rock-salt AlN co-doped with 8.33 at.% Li and 16.7 at.% Ti (cation basis), stress-free, one quasi-random Al36Ti8Li4N48 cell / DFT-LDA (remark: the same calculation in HSE06 missed its lab check) / calculated band gap (counting any defect levels): 0.80 eV
ordered ZnSe0.25S0.75 [#215], Ni interstitial, an ordered alloy / r²SCAN (remark: a lower state may be missing) / unpaired electrons (charge +2): 2 / unpaired electrons (charge +1): 1 / unpaired electrons (charge 0): 0.0 / local moment on the Ni atom (charge +2, in its PAW sphere): 1.38 μB / local moment on the Ni atom (charge +1, in its PAW sphere): 0.80 μB